DFT results

We ran rev-vdW-DF2 on the surface reaction Al(CH3)2Cl(a) → Al(CH3)Cl(a) + CH3(a) on Al-terminated θ-CuAl2(001) prefunctionalized with 2.2 acac groups/nm² (1.83 nm² cell, acac: acetylacetonate) (remark: the layer has a lower arrangement that the search missed; the surface itself rearranges) and found that its TS Al···C distance (bond cleavage) is 2.52 Å, its imaginary frequency of the transition state (magnitude, rigid slab) is 138 1/cm, its q_Bader(ads) at the TS is -0.52 e and its zero-point energy correction to the forward activation energy is -0.01 eV.
When the reaction Al(EtCp)(CH3)* → Al(CH3)* + (EtCp)* on Al/Ni-terminated NiAl(110) is calculated with rev-vdW-DF2, the TS Al···C distance (bond cleavage) is 3.28 Å, the imaginary frequency of the transition state (magnitude, rigid slab) is 55 1/cm, the q_Bader(ads) at the TS is 0.33 e and the zero-point energy correction to the forward activation energy is -0.02 eV.
We ran rev-vdW-DF2 on the elementary step Al(CH3)2ClF* → Al(CH3)ClF* + CH3* on RhAl(110) with mixed Al/Rh termination (remark: an earlier saddle may be higher) and found that its TS Al···C distance (bond cleavage) is 2.94 Å, its imaginary frequency of the transition state (magnitude, rigid slab) is 110 1/cm, its q_Bader(ads) at the TS is -0.62 e and its zero-point energy correction to the forward activation energy is 0.03 eV.